Relaxed structures from a DFT study of an O vacancy holding one H in amorphous In-W oxide (In:W = 5:1)

They can include metastable forms and reference structures, such as a clean host or a free molecule. Learned potentials proposed many of the starting structures, and made any amorphous part.

A periodic cell (HIn50O104W10, charge +1), relaxed in r2SCAN:
165
Lattice="13.1623 0 0 0 13.1623 0 0 0 13.1623" pbc="T T T"
O 1.746 7.195 0.059
O 5.72 11.331 0.148
O 11.137 9.181 0.239
O 11.197 5.973 0.258
In 9.499 7.546 0.328
O 11.155 11.761 0.509
O 8.419 12.065 0.546
In 4.593 2.57 0.772
O 3.05 12.054 0.848
O 3.466 4.426 1.011
O 7.694 6.222 1.087
W 5.557 6.943 1.248
W 12.403 10.075 1.193
O 5.973 0.84 1.255
O 2.145 1.939 1.287
In 7.307 10.331 1.403
O 10.868 1.091 1.495
In 1.308 3.942 1.468
O 6.373 8.462 1.62
O 3.924 7.337 1.797
O 0.005 8.659 1.938
In 4.872 12.34 1.929
O 7.292 3.353 2.027
O 12.536 3.498 2.127
In 1.881 7.697 2.186
O 0.065 11.567 2.177
In 9.723 12.388 2.247
In 11.579 5.5 2.299
W 8.035 4.933 2.365
O 5.718 5.511 2.417
O 0.739 5.954 2.427
O 10.044 7.208 2.37
O 9.735 4.431 2.467
In 2.036 11.469 2.668
O 4.658 2.522 2.879
O 11.3 10.254 2.869
O 6.105 11.151 3.019
In 6.733 1.698 3.146
O 8.724 10.499 3.119
O 2.495 9.455 3.159
In 2.555 1.695 3.341
In 12.008 1.834 3.281
In 4.073 4.547 3.306
O 8.098 0.156 3.358
O 2.107 3.815 3.5
In 9.972 8.839 3.539
O 3.52 12.868 3.47
O 10.929 12.967 3.905
O 0.636 1.003 3.988
O 7.714 5.415 4.027
In 12.364 11.435 4.312
O 11.943 5.392 4.352
O 3.175 6.321 4.35
In 0.896 5.377 4.531
In 7.522 11.597 4.492
O 1.283 11.463 4.726
O 11.071 2.405 5.036
O 6.92 2.432 5.063
In 2.594 9.775 5.215
O 3.18 1.672 5.314
O 4.594 4.488 5.434
O 9.294 8.244 5.4
In 10.606 4.408 5.497
O 0.703 7.349 5.485
O 12.183 9.572 5.492
O 4.328 10.969 5.675
In 4.057 12.992 5.662
In 6.861 4.467 5.771
O 4.17 8.406 5.824
O 7.073 9.812 5.813
In 1.062 0.242 5.935
In 10.305 0.618 5.924
W 4.216 6.599 5.892
O 5.978 6.45 6.133
O 8.342 12.684 6.18
O 12.199 12.689 6.22
O 1.291 4.313 6.254
O 8.853 4.759 6.384
In 3.093 3.288 6.503
W 12.926 8.375 6.627
H 2.589 12.671 6.651
W 8.45 9.011 6.775
In 7.324 1.443 6.874
O 11.512 7.287 6.897
O 1.495 9.362 6.961
O 5.302 0.727 7.132
In 5.319 10.008 7.213
O 9.328 1.898 7.346
O 9.62 10.223 7.326
O 1.255 1.728 7.436
O 3.319 6.262 7.379
O 11.388 4.371 7.5
In 0.03 3.393 7.673
O 6.912 3.478 7.701
O 8.103 7.768 7.976
O 12.244 9.8 8.182
In 12.239 11.844 8.17
O 1.201 12.048 8.157
In 9.069 3.797 8.271
O 7.097 10.321 8.314
O 3.712 3.685 8.414
O 4.448 11.753 8.448
In 8.622 11.864 8.366
O 10.419 12.861 8.382
O 0.06 7.635 8.628
In 2.397 10.394 8.599
O 7.102 0.104 8.739
In 11.515 6.091 8.719
O 4.089 9.133 8.66
W 5.23 0.17 9.002
In 5.619 4.199 9.17
O 0.878 4.539 9.235
In 2.68 5.41 9.215
In 1.265 0.689 9.323
O 3.44 0.747 9.29
O 9.494 5.576 9.307
O 12.449 2.288 9.365
O 5.828 6.27 9.4
In 10.719 1.224 9.782
O 5.566 1.917 9.818
O 10.739 7.973 9.754
W 12.244 8.868 9.858
In 7.824 6.857 9.955
O 12.637 12.891 10.027
O 9.553 2.911 10.243
O 1.082 9.881 10.16
In 4.728 7.889 10.278
O 7.345 4.228 10.396
In 6.843 10.441 10.424
In 3.644 2.39 10.635
O 8.675 11.319 10.561
O 2.857 6.941 10.662
O 11.988 5.235 10.773
O 6.648 8.489 10.753
O 11.623 10.343 10.818
O 5.626 12.237 10.769
In 0.116 3.477 10.927
O 3.856 4.425 10.874
O 1.6 1.949 11.06
O 13.036 7.936 11.288
O 2.241 12.3 11.303
In 10.047 4.931 11.38
In 0.268 11.516 11.366
O 7.816 1.233 11.569
O 3.795 9.414 11.614
O 10.438 0.241 11.732
W 7.669 3.027 11.712
O 8.937 6.643 11.717
In 1.872 8.666 11.718
In 3.971 11.399 12.067
In 9.783 10.877 12.292
O 4.076 1.29 12.386
O 11.984 2.377 12.395
O 1.084 4.59 12.548
In 3.159 5.631 12.46
In 12.98 6.277 12.494
O 6.193 3.232 12.666
O 5.159 6.603 12.684
In 6.833 13.028 12.687
In 2.11 0.639 12.837
O 8.931 3.719 12.765
O 0.064 0.013 12.908
W 11.573 0.764 13.01
O 0.573 10.225 13.019
O 8.523 9.385 13.143

A periodic cell (HIn50O104W10, charge +1), relaxed in HSE06:
165
Lattice="13.1623 0 0 0 13.1623 0 0 0 13.1623" pbc="T T T"
O 8.465 9.45 0.013
O 1.767 7.174 0.063
O 11.205 6.053 0.233
O 11.089 9.246 0.226
O 5.695 11.381 0.2
In 9.463 7.661 0.37
O 11.144 11.783 0.534
O 8.419 12.082 0.6
In 4.841 2.682 0.738
O 3.05 12.078 0.878
O 3.503 4.39 0.982
O 7.624 6.304 1.097
W 12.396 10.08 1.182
O 5.998 0.85 1.302
O 1.893 1.9 1.347
W 5.525 6.989 1.268
O 10.935 1.072 1.539
In 1.298 3.94 1.464
In 7.279 10.375 1.453
O 6.284 8.531 1.612
O 3.896 7.328 1.835
O 13.153 8.635 1.847
O 7.198 3.383 1.964
In 4.85 12.389 1.969
O 12.507 3.585 2.11
O 9.644 4.5 2.223
In 1.855 7.694 2.202
O 0.057 11.531 2.17
W 7.952 4.959 2.311
In 11.528 5.529 2.287
In 9.722 12.413 2.274
O 5.715 5.556 2.444
O 10.047 7.259 2.36
O 0.722 5.969 2.457
In 2.021 11.489 2.672
O 4.642 2.539 2.841
O 11.324 10.196 2.878
In 6.768 1.721 3.149
O 8.722 10.502 3.14
O 6.105 11.218 3.054
In 12.049 1.905 3.233
O 2.443 9.463 3.164
In 2.574 1.717 3.321
In 4.062 4.562 3.28
O 8.116 0.183 3.387
O 2.107 3.84 3.482
O 3.5 12.892 3.507
In 9.962 8.848 3.58
O 10.91 12.876 3.941
O 0.629 1.062 3.968
O 7.776 5.368 4.003
O 11.873 5.348 4.329
In 12.353 11.381 4.332
O 3.181 6.333 4.359
In 0.821 5.318 4.535
In 7.541 11.607 4.507
O 1.261 11.478 4.709
O 11.046 2.39 4.947
O 6.908 2.475 5.034
In 2.586 9.807 5.206
O 3.105 1.701 5.348
O 4.613 4.513 5.389
O 9.232 8.244 5.404
In 10.604 4.348 5.533
O 0.59 7.239 5.533
O 12.162 9.523 5.501
O 4.259 11.008 5.738
In 3.998 13.031 5.745
In 6.885 4.499 5.766
O 4.158 8.42 5.819
O 7.05 9.805 5.839
In 1.016 0.325 5.878
In 10.319 0.594 5.863
W 4.217 6.625 5.87
O 5.977 6.466 6.08
O 1.247 4.211 6.236
O 8.334 12.661 6.179
O 12.216 12.669 6.214
In 3.139 3.384 6.449
O 8.867 4.789 6.412
W 12.87 8.321 6.642
H 2.483 12.706 6.671
In 7.344 1.454 6.814
W 8.419 8.991 6.801
O 1.473 9.274 6.894
O 11.434 7.299 6.959
O 5.351 0.732 7.13
O 9.338 1.926 7.169
In 5.327 10.044 7.215
O 3.323 6.242 7.345
O 9.609 10.18 7.316
O 1.061 1.595 7.543
O 11.429 4.388 7.485
O 6.908 3.479 7.659
In 0.027 3.356 7.761
O 8.112 7.745 8.003
O 12.272 9.797 8.194
In 12.304 11.847 8.151
O 1.283 11.919 8.23
In 9.049 3.774 8.255
O 7.13 10.303 8.313
In 8.655 11.845 8.343
O 3.745 3.7 8.37
O 10.448 12.826 8.359
O 4.615 11.775 8.451
O 0.053 7.623 8.62
O 4.096 9.138 8.639
In 2.327 10.198 8.568
O 7.166 0.112 8.743
In 11.494 6.065 8.748
W 5.329 0.167 9.018
In 5.638 4.183 9.155
In 2.712 5.387 9.211
O 3.544 0.752 9.303
O 0.925 4.499 9.27
In 1.43 0.549 9.352
O 9.526 5.497 9.414
O 5.795 6.266 9.398
O 12.233 2.456 9.468
In 10.72 1.143 9.782
O 10.773 7.954 9.784
O 5.638 1.936 9.856
W 12.259 8.862 9.87
O 9.216 2.577 10.009
In 7.782 6.807 9.969
O 12.703 12.911 9.982
O 1.093 9.835 10.192
O 7.357 4.277 10.343
In 4.719 7.902 10.262
In 6.89 10.438 10.42
O 8.726 11.279 10.557
In 3.703 2.37 10.676
O 2.875 6.929 10.654
O 6.625 8.496 10.718
O 12.015 5.245 10.806
O 11.669 10.342 10.793
O 5.664 12.226 10.794
O 3.851 4.406 10.864
O 1.637 1.928 11.02
In 0.134 3.45 10.957
O 13.052 7.927 11.293
In 0.3 11.518 11.34
O 2.271 12.331 11.337
W 7.815 2.933 11.497
In 10.11 5.181 11.546
O 7.873 1.126 11.619
O 3.78 9.429 11.612
O 10.506 0.251 11.747
In 1.884 8.648 11.745
O 8.89 6.783 11.751
In 3.984 11.4 12.087
In 9.756 10.915 12.337
In 3.168 5.605 12.449
O 4.061 1.384 12.486
O 12.069 2.341 12.481
O 6.369 3.162 12.538
O 9.089 3.642 12.524
In 13.022 6.279 12.498
O 1.096 4.587 12.562
O 5.127 6.63 12.723
In 6.834 13.042 12.752
In 2.118 0.682 12.875
O 0.085 13.127 12.891
W 11.622 0.737 13.044
O 0.544 10.235 13.003
